Calculations on Co2GaGe (Fm-3m, no. 225) with BEEF-vdW yield a cell volume per atom of 12.3 A^3/atom.

With r2SCAN meta-GGA, we obtain for ScRe5 (C2/m, no. 12) a ρ_calc of 17.65 g/cc, an average nearest-neighbor distance ⟨d_NN⟩ of 2.670 Å, an a-axis lattice constant of 9.915 Å, a cell length b of 3.093 Å, a cell length c of 6.333 Å and an angle between the a and c axes of the conventional cell of 109.0 degrees.